| Formula | Symmetry | Case | Theory | E_form [eV] |
|---|---|---|---|---|
| tetragonal Sc2Ba3O5F2 | I4/mmm, No. 139 | neutral missing oxygen atom, O-rich | r²SCAN | 6.87 |
| orthorhombic sodium tantalate | Pnma, No. 62 | neutral missing oxygen atom, O-rich | r²SCAN | 6.44 |
| hexagonal hafnium aluminum carbide (Hf3Al3C5) | P63/mmc, No. 194 | neutral missing carbon atom, C-rich | GGA-PBEsol | 2.00 |
| orthorhombic gadolinium lutetium oxide (GdLu3O6) | Ibca, No. 73 | neutral missing gadolinium atom, Gd-rich | r²SCAN | 13.55 |
| hexagonal zirconium gallium nitride (Zr4GaN2) | P63/mmc, No. 194 | neutral missing nitrogen atom, N-rich | r²SCAN | 4.39 |
| orthorhombic calcium gallium aluminum oxide (Ca2GaAlO5) | Ima2, No. 46 | neutral missing aluminum atom, Al-rich | r²SCAN | 10.20 |
| monoclinic cesium lutetium copper telluride (CsLu3Cu2Te6) | C2/m, No. 12 | neutral missing copper atom, Cu-rich | r2SCAN+rVV10 | 0.09 |
| NaWO3 | Pm-3m | neutral O vacancy, O-rich | r²SCAN | 6.34 |
| Ca3Au2Bi2 | Cmmm | neutral Bi vacancy, Bi-rich | r2SCAN+rVV10 | 1.51 |
| tetragonal Co4Y3B4N3 | I4/mmm, No. 139 | neutral missing nitrogen atom, N-rich | r²SCAN | 2.19 |
| MgCdZn2Te4 | I-4 | neutral Cd vacancy, Cd-rich | r2SCAN+rVV10 | 3.02 |
| rhombohedral Y-Co-Ni compound Y2CoNi5 | R3m, No. 160 | neutral missing yttrium atom, Y-rich | r²SCAN | 2.06 |
| monoclinic lithium copper tin oxide (LiCuSnO4) | C2/m, No. 12 | neutral missing oxygen atom, O-rich | r²SCAN | 1.72 |
| monoclinic ScNaSi2O6 | C2/c, No. 15 | neutral missing oxygen atom, O-rich | r²SCAN | 6.13 |
| monoclinic scandium titanium oxide (Sc2Ti2O7) | C2/m, No. 12 | neutral missing oxygen atom, O-rich | r²SCAN | 6.04 |
| cubic hafnium zirconium nitride (Hf3ZrN3) | I-43m, No. 217 | neutral missing nitrogen atom, N-rich | r²SCAN | 3.67 |